Calculated properties

With r²SCAN ΔSCF on r²SCAN+rVV10 geometries, we obtain for a C atom (bonded to 3 H and N; one of 6 alike) of intact adsorbed ZrCp(NMe2)3 on Mo(110), with half a layer of O in threefold hollows (2×1) (coverage 0.89 per nm²) (remark: not checked against measurements; at best metastable, as a reacted form is lower) a C 1s BE shift (adsorbate-free surface WF added, ref. C bonded to 3 H and N in ZrCp(NMe2)3 gas) of -0.49 eV and an initial-state part of the C 1s shift (relative to C bonded to 3 H and N in gaseous ZrCp(NMe2)3, after adding the adsorbate-free surface's work function) of 1.47 eV.
With r²SCAN on HSE06 geometries, we obtain for the (Ge_C + Mg_C) complex in cubic diamond (C) (charge +1, spin 1/2, about Cs symmetry, nucleus: C with 3 C at 1.51 to 1.53 Å and 1 Ge at 1.85 Å, 4.26 Å from the atom with the most spin) a spin density integrated over the atom's Voronoi cell of 0.085 electrons.
With transition-state theory on rev-vdW-DF2 with r²SCAN+rVV10's prefactor, we obtain for a single Ag adatom on single-layer WSe₂ with its in-plane lattice constant expanded by 3% in both directions (remark: the same calculation in r2SCAN+rVV10 missed its lab check on barriers; only a scale, as the barrier is under 3 kT) a hopping rate per path in the easiest direction at 25 °C of 7.8e+10 s⁻¹, a hopping rate per path in the easiest direction at 100 °C of 1.3e+11 s⁻¹, a hopping rate per path in the easiest direction at 250 °C of 2.2e+11 s⁻¹ and a hopping rate per path in the easiest direction at 400 °C of 3e+11 s⁻¹.
Calculations on Ce_Al in Al₅Y₃O₁₂ garnet (at the 16a Wyckoff position with 6 O nearest neighbours, average distance 1.92 Å) with DD-RSH-CAM (remark: not checked against measurements) yield an emission linewidth at 300 K for hole capture by the 0 charge state of 0.81 eV.
With HSE06 on r²SCAN geometries, we obtain for a Zn atom (neighbours O at 1.94, 1.94 and 2.05 Å; H at 1.62 Å; nearest metal Zn at 2.93 Å; 1.62 Å from the defect) at an O vacancy holding one H (charge -1; as H on metal; the missing O was bonded to 5 Zn; nearest metals Zn at 2.0 Å, Zn at 2.0 Å, Zn at 2.2 Å, Zn at 2.4 Å and Zn at 2.5 Å) in non-crystalline Ga-Zn oxide of metal composition Ga:Zn = 1:5 (remark: such values missed their lab check; a learned potential made the glass; it may ionize in a larger cell; metals trap two of the electrons, and in HSE06 such forms are almost never as stable as charge +1) a QCC C_Q for Zn-67 of 20.7 MHz and a quadrupole asymmetry parameter η of 0.36.
With r²SCAN+rVV10, we obtain for the reaction O-H* + O-Sb(NMe2)2* → (O)2Sb(NMe2)* + HNMe2 (later ligand exchange; following O-H* + Sb(NMe2)3 → O-Sb(NMe2)2* + HNMe2; the grafted Sb is bonded to one O of the surface) on amorphous SiO₂ with 4.1 OH/nm² (1.45 nm² surface cell) (remark: one patch of a glass that a learned potential made) a Bader charge of the reacting O atom at the transition state of -1.56 e, a Bader charge of the reacting H atom at the transition state of 0.58 e, a Bader charge of the reacting Sb atom at the transition state of 1.78 e and a Bader charge of the reacting N atom at the transition state of -1.22 e.
With r2SCAN meta-GGA, we obtain for Ga diffusion by exchange with a vacancy in AlRh [#221] (on the Rh sublattice, in a pair with one Rh vacancy) a net atomic charge of Ga from Bader analysis, lowest-energy state of -1.10 e, a m_Ga, lowest-energy state of 0 μB, a defect relaxation volume in the ground state of 0.4 Å^3, a shortest Ga–Al interatomic distance in the most stable configuration of 2.61 Å and a shortest Ga–Rh interatomic distance in the most stable configuration of 2.88 Å.
Calculations on the etch step *Ga + *NH2 + HF(g) + HF(g) → *Ga-F + HF(g) + NH3(g) (HF turning NH2 into NH3, with a second HF as the proton's relay) on GaN(0001), with NH2 on three in four of the top Ga atoms and NH3 on the rest (1.05 nm² cell) with rev-vdW-DF2//r²SCAN+rVV10 (remark: not checked against measurements; the polar slab has an unscreened field) yield a reaction energy ΔE = E(separated products) − E(separated reactants) of -1.25 eV, an E_rxn at the best site found, isolated reactants to isolated products of -1.25 eV and a ΔE from separated reactants to adsorbed products, prior to desorption of -0.38 eV.
With HSE06 ΔSCF, we obtain for an O atom (bonded to 1 Si at 1.61 Å, 1 Hf at 2.17 Å and 1 Zr at 2.35 Å; 4.1 Å from the defect's centre; 0.1 Å into the amorphous SiO2 from the interface) at an O vacancy (charge +2; 3.0 Å into the orthorhombic Hf0.5Zr0.5O2 from the interface) in a stack of (100)-oriented orthorhombic Hf₀.₅Zr₀.₅O₂ on amorphous SiO₂ (remark: atoms' shifts narrowly missed their lab check; one small model of the interface; the alloy is an ordered stand-in; includes this model's interface dipole) an oxygen 1s binding-energy shift relative to the mean line inside defect-free orthorhombic Hf₀.₅Zr₀.₅O₂ of 1.17 eV.
With optB88-vdW//rev-vdW-DF2, we obtain for SiH₂I₂* → SiH₂I* + I* on Co/Si-terminated CoSi(100) with 1.9 (EtCp) per nm² already adsorbed (surface cell area 1.56 nm²) (remark: the same calculation in rev-vdW-DF2 missed its lab check on clean surfaces' barriers; the barrier may be too low, as DFT didn't follow the whole path; the clean surface's cell may differ in width) an ETS(covered) − ETS(clean), both relative to the gas phase of 0.62 eV.
With r²SCAN+rVV10, we obtain for the ligand transfer F* + BCl3 → Cl* + BFCl2, which hands Cl to a top La atom (originally bonded to 9 F; already with 2 Cl in place of as many F) on LaF₃(0001) slab (1.33 nm² surface cell) (remark: not checked against measurements) a most strongly bound state energy found, relative to the isolated reactants of -1.95 eV.
Calculations on the reaction Hf-O + HBr → Hf-Br + H-O of one molecule with one Hf-O bond in amorphous Hf₂Si₂O₅N₂ network (at one 2.02 Å bond picked for a low transition state, with the attacked Hf bonded to 3 O and 2 N, and the leaving O to 1 Si and 1 Hf at an angle of 104° to the bond) with r²SCAN+rVV10 (remark: barely checked against measurements; a learned potential made the glass; probably about 0.2 eV too low, to judge by coupled cluster on molecules; the search is unsure in glasses with a metal; the attacked bond doesn't fully break) yield a transition state energy ETS (referenced to the free gas and pristine glass) of 0.55 eV and an E_act with respect to the molecule's most favorable state next to the bond of 0.14 eV.
Calculations on the reaction acac* + CH3OH* → Hacac* + CH3O* on Ir(100) (Hacac: acetylacetone (enol), acac: acetylacetonate) with optB88-vdW//rev-vdW-DF2 (remark: not checked against measurements) yield an energy of reaction with all species adsorbed separately of -0.33 eV.
Calculations on the reaction SiN(CH3)2* → N(CH3)2* + Si* on Sc/Si-terminated ScSi(010) (axes c < a < b) with rev-vdW-DF2 (remark: not checked against measurements) yield an energy of reaction with all species adsorbed separately of -0.44 eV.
Calculations on gaseous Ru(CO)(PMe3) (name: carbonyl(trimethylphosphine)ruthenium) with ωB97M-V//ωB97X-D3(BJ) yield a P 3p character of the added electron's orbital in the geometry-optimised anion of 12 %, a C 2p character of the added electron's orbital in the geometry-optimised anion of 10 %, a C 2s character of the added electron's orbital in the geometry-optimised anion of 7 % and a proportion of the additional electron's orbital in the relaxed negative ion not described by the free atoms' occupied shells of 14 %.
Calculations on one HCl molecule in organosilicate glass (SiCOH) with CH3/Si = 1/3 (Si₃₀C₁₀O₅₅H₃₀ model) (in the limiting constriction of one cell, whose centre lies 1.07 Å from the nearest atom of the undistorted network, shortest contact 1.76 Å for H···O) with r²SCAN+rVV10 (remark: not checked against measurements; the glass is a bond-switching model; one of the path's saddles is unconfirmed, so the barrier may be too low; the top is approximate, as no saddle converged) yield an energy barrier for permeation from the gas phase to the highest saddle point on the most favourable path through the glass of 0.25 eV, a bottleneck energy of the easiest diffusion path through the glass, relative to the most stable site of 0.69 eV and a zero-point energy correction to the permeation barrier of 0.06 eV.
Calculations on the reaction SiClI3* → SiClI2* + I* on Si-terminated HfSi(210) (axes b < c < a) with RPBE//rev-vdW-DF2 (remark: it probably has a faster way to split; the top lies below the separated reactants or products) yield a transition-state energy relative to the gas-phase reactant of -1.06 eV.
With binary-encounter-Bethe (BEB) theory on G0W0 levels//ωB97X-D3(BJ), we obtain for gaseous SbCl2(NMe2) (name: dichloro(dimethylamido)antimony) (remark: not checked against measurements) an electron energy at the peak of the ionisation cross section of 68 eV.
Calculations on the first transition state in the aqueous cleavage of the Si-O bond of Si(CH3)2-O in the ring Si(CH3)2O(SiH2O) (a cluster model of a low-k organosilicate) by acid hydrolysis with H3O⁺ (3 further explicit waters, etchant at 1 mol/L, associative path; at this point: Si-O forms) with B3LYP-D4/C-PCM yield a d(Si–O) for the bond to the leaving group of 1.732 Å, a magnitude of the imaginary wavenumber of 44 1/cm, a forming Si–O bond distance of 2.785 Å and an angle between the incoming and leaving groups at the reaction center of 79 °.
With ωB97X-D3(BJ), we obtain for the transition state of the gas-phase ligand exchange Ga(C2H5)3 + GeH4 → GaH(C2H5)2 + GeH3CH2CH3 (singlet path) a distance between the Ga and C atoms of the bond being broken of 2.21 Å, a Mayer bond order of the breaking Ga–C bond of 0.51, a distance between the Ge and H atoms of the bond being broken of 1.85 Å, a Mayer bond order of the breaking Ge–H bond of 0.34, a forming Ga–H bond length of 1.66 Å and a Mayer's bond order for the nascent gallium-hydrogen bond of 0.54.
Calculations on the (Ga_In + Oᵢ) complex in bixbyite In₂O₃ (+1 charge state, spin-1/2, at the In site with 6 O neighbors at an average distance of 2.19 Å, near-C1 symmetry) with HSE06 hybrid DFT yield a N↑ − N↓ summed over all Ga atoms of -0.01 electrons, a N↑ − N↓ summed over all In atoms of 0.00 electrons and a N↑ − N↓ summed over all O atoms of 1.01 electrons.
With PBEsol ΔSCF on r²SCAN+rVV10 geometries, we obtain for a C atom (in C3H6O; bonded to 3 H and C; one of 2 alike) of reacted acetone (turned into C3H7O2 (with OH from the slab, on Ti)) on hydroxyl-covered anatase TiO₂(001) with a terminal OH density of 4.7 × 10¹⁴ cm⁻² (θ = 0.78 nm⁻²) (remark: the real surface's full reconstruction is left out; other products may be lower) a C 1s binding energy (referenced to the vacuum level of the adsorbate-free surface, calibrated to one measured line) of 290.12 eV.
Calculations on an O vacancy with 2 N in place of 2 O beside it near the interface of orthorhombic HfO2(100) on amorphous SiO2 (0.7 Å into the orthorhombic HfO2 from interface 1) with TASK (remark: one site in one model; a metastable level in HSE06; the defect moves or rebonds away from this site; includes a wider rearrangement of the stack; the same calculation in HSE06 missed its lab check) yield a trap energy above the o-HfO₂ valence band maximum, 0/-1 transition of 5.09 eV and a trap energy above the o-HfO₂ valence band maximum, -1/-2 transition of 4.67 eV.
Calculations on Zn solute in AlMo₃ [#223] (Δμi ≤ 0 and vacancy E_f ≥ 0 as the only bounds on the rich limits, no limits from other compounds) with r2SCAN meta-GGA (remark: this method missed its lab check; this route is in doubt) yield an equilibrium activation energy Q for diffusion via Mo vacancies in the Mo-rich limit, measured from its lowest-energy site of 7.62 eV and an equilibrium activation energy Q for diffusion via Mo vacancies in the Al-rich limit, measured from its lowest-energy site of 5.91 eV.